First-principles data

According to RPBE on rescaled r2SCAN geometries, a freestanding 0.73 nm (001) film of zirconium silicide (ZrSi2) [Cmcm] (thickness of 4 atomic planes) (remark: not checked against measurements) has an energy ΔE above the bulk crystalline phase (T = 0 K) of 0.392 eV/atom and a surface excess energy based on nominal area at 0 K of 1.36 J/m².

According to r2SCAN+rVV10, the reaction B(C2H5)3(g) → B(C2H5)2* + C2H5* (dissociative adsorption; B(C2H5)2 goes to the N rest atom and C2H5 to the Ga adatom) at an adatom and the nearest rest atom (bare Ga and bare N) on clean GaN(000-1)-2×2 with Ga adatoms (1.05 nm² cell) has a length of the newly formed B-N bond in the product of 1.47 Å and a length of the newly formed C-Ga bond in the product of 1.96 Å.

At the RPBE//r2SCAN+rVV10 level, the reaction Zn* + 2 Cl* + 2 pyridine(g) → Zn vacancy + ZnCl2(py)2(g) (py = pyridine) at a top Zn atom (originally bonded to 4 Cl) on δ-ZnCl2(100) (1.82 nm² cell) (remark: not checked against measurements) shows an overall reaction energy per atom removed of -0.02 eV.

According to DFT (r2SCAN), cation-codoped polar orthorhombic HfO2 containing Sc (9.38% of cation sites) and V (9.38% of cation sites) (stress-free, single Hf26Sc3V3O64 special quasirandom structure, lowest-barrier path found without constraints for polarization reversal in 32 formula units) (remark: not checked against measurements) has a polarization reversal barrier of 23.5 meV per formula unit.

According to DLPNO-CCSD(T)/CBS//B3LYP-D4 plus ωB97M-V/SMD solvation, the oxidation of the Ge–Si bond in the SiGe cluster model Ge(SiH3)(OH)2-SiH3 by H2O2 in aqueous solution (+1 explicit H2O, [etchant] = 1 M, multi-step oxidation mechanism) (remark: this method missed its lab check; ωB97M-V's barriers for Ge and SiGe are far above those from measured etch rates) has a log₁₀(k_TST/s⁻¹) per bond (25 °C, [etchant] = 1 M) of -4.9.

At the hybrid DFT (HSE06) level, C on O's site next to a vacancy of O in HfO2 [Pca21] (charge +1, spin 1/2, on the O site with 4 Hf at a mean 2.18 Å and the O site with 4 Hf at a mean 2.18 Å, about C1 symmetry, nucleus: Hf with 6 O at 2.06 to 2.34 Å and 1 C at 2.44 Å, 2.44 Å from the atom with the most spin) (remark: this charge is never the stable one; the electron may be partly the host's own) shows a Voronoi spin population of the atom of 0.040 electrons, an atomic s spin population ρs (PAW sphere) of 0.001 electrons, a p-projected spin magnetization within the atom's PAW sphere of 0.004 electrons and an atomic d spin population ρd (PAW sphere) of 0.026 electrons.

At the DD-PBE0 on HSE06 geometries level, the Al–F complex (Al_Ti–F_O) in rutile (TiO2) (charge -1, spin 1/2, about C1 symmetry, nucleus: O with 3 Ti at 1.88 to 2.04 Å, 2.04 Å from the atom with the most spin, mean of 2 alike) shows a ¹⁷O hyperfine coupling (Axx + Ayy + Azz)/3 of 4.61 MHz, an anisotropic part b of the ¹⁷O hyperfine interaction (A∥ = a_iso + 2b) of -2.11 MHz, a ¹⁷O CQ of 1.24 MHz and a Voronoi spin population of the atom of 0.012 electrons.

According to DFT (r2SCAN), a Ga atom (bonded to 4 O; 3.54 Å from the defect) at an O vacancy holding one H (charge -1; as H on metal; the missing O was bonded to 2 In and 2 Zn; nearest metals In at 1.7 Å, In at 2.1 Å, Zn at 2.3 Å, Zn at 2.3 Å and In at 3.2 Å) in a-InGaZnO (In:Ga:Zn = 4:2:3) (remark: not checked against measurements; a learned potential made the glass; metals trap two of the electrons, and in HSE06 such forms are almost never as stable as charge +1; without the cell's charged background, about 0.2 eV higher per unit of positive charge; with the core hole its sign may differ) has an initial-state Ga 1s core-level binding energy shift relative to the Ga average in the defect-free film of 0.11 eV and a Ga 1s BE shift (initial state only, same atom, defective minus pristine) of 0.05 eV.

At the RPBE level, Ni_Cu at the Al-terminated θ-CuAl2(001)/Ta-terminated WC-type TaN(0001) coincidence interface (area per solute 1.08 nm², supercell with 3:15 surface cells, rotation angle 15°, in-plane strains in TaN of 0.1% and -3.7%) (remark: the same calculation in r2SCAN missed its lab check; an idealized interface, with no sites tried inside the TaN; the conductor would break within itself first; the fracture surfaces are metastable) shows a change in ideal work of separation per segregant atom, Rice-Wang thermodynamic model, segregant on the CuAl2 fracture surface (negative if embrittling) of 0.15 eV.

According to transition-state theory on rev-vdW-DF2, a single Mg adatom on Si(111), with one H on each top Si atom (remark: the same calculation in r2SCAN+rVV10 missed its lab check on barriers; the prefactor is assumed, and may be tenfold off; only a scale, as the barrier is under 3 kT) has an adatom hop rate per path along the easy diffusion direction at 25 °C of 4.7e+12 s⁻¹, an adatom hop rate per path along the easy diffusion direction at 100 °C of 6.3e+12 s⁻¹, an adatom hop rate per path along the easy diffusion direction at 250 °C of 9.3e+12 s⁻¹ and an adatom hop rate per path along the easy diffusion direction at 400 °C of 1.2e+13 s⁻¹.

At the PBEsol ΔSCF on r2SCAN geometries level, a Bi substitutional on In (Bi_In) in zinc-blende InP [F-43m] (charge 0, atom: In with 4 P at 2.54 to 2.56 Å, 4.2 Å from the defect) (remark: such values missed their lab check, which had only other elements; one k-point can split like atoms by about 0.3 eV) shows a binding-energy shift of the In 3d photoemission peak from its position in the defect-free material of -0.01 eV.

At the LDA on r2SCAN+rVV10 geometries level, a Pca2_1 Hf0.5Zr0.5O2 (100) slab in vacuum (6 cation layers) (polar along c, Hf and Zr alternating plane by plane, 1×2 supercell, clean, 2 Nd replacing Hf and 1 missing O per 51 Å² cell, dopants placed in the surface cation layer of the face that had the lower vacuum level prior to doping) (remark: the same calculation in r2SCAN+rVV10 missed its lab check; the doped film is only metastable; the doped film is only metastable with the dopants in the middle) shows a segregation energy relative to the film centre, negative if favourable of -0.863 eV per Nd.

At the r2SCAN + T-matrix and Boltzmann transport level, the Ni interstitial (Ni_i) in monoclinic ZrO2 [P2_1/c] (q = +2, defect density 1×10²⁰ cm⁻³, without phonon-carrier scattering) (remark: this method missed its lab check on dopants that give free carriers; the defect's scattering is probably a little low; the host's anharmonic force constants fit less well than usual) shows an average phonon-defect scattering rate at 1.5 THz due to force-constant changes only of 3.1 ns⁻¹, an average phonon-defect scattering rate at 2 THz due to force-constant changes only of 6.8 ns⁻¹, an average phonon-defect scattering rate at 3 THz due to force-constant changes only of 26 ns⁻¹, an average phonon-defect scattering rate at 4 THz due to force-constant changes only of 79 ns⁻¹, an average phonon-defect scattering rate at 6 THz due to force-constant changes only of 120 ns⁻¹ and an average phonon-defect scattering rate at 8 THz due to force-constant changes only of 150 ns⁻¹.

According to r2SCAN+rVV10 with PBEsol's Born charges and ε∞, rutile TiO2 with 1 Ti replaced by La and 1 by V in a supercell of 16 formula units (lowest-energy ordering found, stress-free lattice, symmetry P1, ideal rutile axes chosen so that a ≤ b, single domain, mechanically clamped response at 0 K) (remark: this method missed its lab check; the rutile cell is partly reconstructed; the rutile cell can't hold a distortion that may lower it; the cell is polar, so this may be a frozen ferroelectric's response; undoped rutile TiO2 comes out much too soft) has a ⟨εs⟩ of 138, a static dielectric constant along a of 111, a total (electronic + ionic) dielectric constant along b of 108 and a c-axis static dielectric constant of 194.

According to r2SCAN+rVV10, the reaction Ta-N + H2S → Ta-SH + H-N of one molecule with one Ta-N bond in amorphous Ta3N5 (at one 2.09 Å bond picked as typical, with the attacked Ta bonded to 5 N, and the leaving N to 4 Ta at angles of 97°, 99° and 148° to the bond, with the molecule beside it, before it reacts) (remark: a learned potential made the glass; other bonds change too) has an internuclear distance r between the attacked tantalum and the leaving nitrogen of 2.14 Å, an interatomic distance from the attacked Ta center to the S of the reacting molecule of 2.94 Å, a distance between the S of the molecule and the transferred H of 1.37 Å and an interatomic distance between the departing N and the migrating H of 2.25 Å.

At the LAK on r2SCAN geometries level, Te-doped BP (F-43m, 6.7×10²⁰ cm⁻³, 1.56% of P sites substituted) (periodic neutral impurities, r2SCAN lattice of the undoped host, spin-orbit coupling neglected) (remark: the same calculation in HSE06 missed its lab check) shows a calculated Δ(EC − EV) on doping for the host-like band edges of -0.041 eV.